DFT (r2SCAN) predicts that Ba2Pt(OH)8 (Pbca) has a nearest neighbours (O–H) of 0.96 Å, a nearest neighbours (Pt–O) of 2.01 Å and a nearest neighbours (Ba–O) of 2.72 Å.
r²SCAN+rVV10 predicts that C4H8N10O6 (P2_1/c) has a nearest neighbours (H–O) of 0.97 Å, a nearest neighbours (H–N) of 1.03 Å, a nearest neighbours (O–N) of 1.23 Å and a nearest neighbours (C–N) of 1.31 Å.
DFT (r2SCAN) gives GaKSi3O8 feldspar (P-1) a nearest neighbours (Si–O) of 1.59 Å, a nearest neighbours (Ga–O) of 1.81 Å and a nearest neighbours (K–O) of 2.81 Å.
DFT (r2SCAN) gives NbSc2C2 (C2/c) a nearest neighbours (Nb–C) of 2.08 Å and a nearest neighbours (Sc–C) of 2.32 Å.
DFT (r2SCAN) predicts that Mn8N (I4/mmm) has a nearest neighbours (Mn–N) of 1.94 Å and a nearest neighbours (Mn–Mn) of 2.64 Å.
DFT (r2SCAN) predicts that AlBeKH6 (P312) has a nearest neighbours (Be–H) of 1.63 Å, a nearest neighbours (Al–H) of 1.73 Å and a nearest neighbours (K–H) of 2.51 Å.
DFT (r2SCAN) gives Al2Au5Ag (Immm) a nearest neighbours (Au–Al) of 2.52 Å and a nearest neighbours (Ag–Au) of 3.01 Å.
DFT (r2SCAN) gives In2AuLa2 (C2/m) a nearest neighbours (Au–In) of 2.80 Å and a nearest neighbours (La–In) of 3.32 Å.
DFT (r2SCAN) predicts that Ag2PtPdBa6 (P2_1/c) has a nearest neighbours (Ba–Pt) of 3.10 Å, a nearest neighbours (Ba–Pd) of 3.14 Å and a nearest neighbours (Ba–Ag) of 3.44 Å.
DFT (r2SCAN) predicts that Cu13Ni3 (Amm2) has a nearest neighbours (Ni–Ni) of 2.47 Å, a nearest neighbours (Ni–Cu) of 2.48 Å and a nearest neighbours (Cu–Cu) of 2.49 Å.
r²SCAN+rVV10 gives C9H13NO4 (P2_1) a nearest neighbours (H–O) of 0.98 Å, a nearest neighbours (C–H) of 1.08 Å, a nearest neighbours (C–N) of 1.27 Å and a nearest neighbours (C–O) of 1.35 Å.
DFT (r2SCAN) predicts that Lu8Te (P-62m) has a nearest neighbours (Lu–Te) of 3.09 Å and a nearest neighbours (Lu–Lu) of 3.26 Å.
DFT (r2SCAN) gives Al7Zn2Ti2 (C2/m) a nearest neighbours (Zn–Al) of 2.56 Å and a nearest neighbours (Ti–Al) of 2.64 Å.
DFT (r2SCAN) gives K2PuNb3O12 (R-3m) a nearest neighbours (Nb–O) of 1.95 Å, a nearest neighbours (Pu–O) of 1.99 Å and a nearest neighbours (K–O) of 3.05 Å.
r²SCAN+U gives CsFeBP2O8(OH) (P21/c) a nearest neighbours (H–O) of 0.96 Å, a nearest neighbours (B–O) of 1.46 Å, a nearest neighbours (P–O) of 1.51 Å, a nearest neighbours (Fe–O) of 1.94 Å and a nearest neighbours (Cs–O) of 3.08 Å.
r²SCAN+rVV10 predicts that Ba2GeSbTe5 (Cmc2_1) has a nearest neighbours (Ge–Te) of 2.63 Å, a nearest neighbours (Sb–Te) of 2.87 Å and a nearest neighbours (Ba–Te) of 3.47 Å.
r²SCAN+rVV10 predicts that In2Sn2Te5 (C2/m) has a nearest neighbours (In–Te) of 2.74 Å and a nearest neighbours (Sn–Te) of 2.99 Å.
DFT (r2SCAN) predicts that Ba2RhAg (P21/m) has a nearest neighbours (Rh–Ag) of 2.80 Å and a nearest neighbours (Ba–Rh) of 3.22 Å.
r²SCAN+U+rVV10 predicts that CrTl2LiBr6 (P2_1/c) has a nearest neighbours (Cr–Br) of 2.52 Å, a nearest neighbours (Li–Br) of 2.68 Å and a nearest neighbours (Tl–Br) of 3.30 Å.
DFT (r2SCAN) gives UCe5N6 (C2/m) a nearest neighbours (U–N) of 2.32 Å and a nearest neighbours (Ce–N) of 2.53 Å.
DFT (r2SCAN) predicts that Cu2YCaGe2 (P-3m1) has a nearest neighbours (Cu–Ge) of 2.39 Å, a nearest neighbours (Y–Ge) of 3.07 Å and a nearest neighbours (Ca–Cu) of 3.18 Å.
DFT (r2SCAN) predicts that HgLi2S2 (C2/m) has a nearest neighbours (Hg–S) of 2.31 Å and a nearest neighbours (Li–S) of 2.42 Å.
DFT (r2SCAN) predicts that Al6Zn5Ag (Cmmm) has a nearest neighbours (Zn–Al) of 2.77 Å and a nearest neighbours (Ag–Al) of 2.81 Å.
DFT (r2SCAN) gives Cu3SiS4 (Pmn2_1) a nearest neighbours (Si–S) of 2.15 Å and a nearest neighbours (Cu–S) of 2.26 Å.